Calculated properties

ωB97M-V/SMD//B3LYP-D4 with no outer waters predicts that [Ta(C4H3O5)(OH)3]⁻ dissolved in water (distorted octahedral, singlet, ligand bound by 1 alcohol O and 2 carboxyl O; ligand, in any protonation state: L-malate) has a Wiberg bond order from Ta to the ligand's alcohol O of 0.79, a lowest Wiberg bond order from Ta to the ligand's carboxyl O of 0.44, a highest Wiberg bond order from Ta to the ligand's carboxyl O of 0.45, a lowest Wiberg bond order from Ta to hydroxide of 0.90 and a highest Wiberg bond order from Ta to hydroxide of 0.93.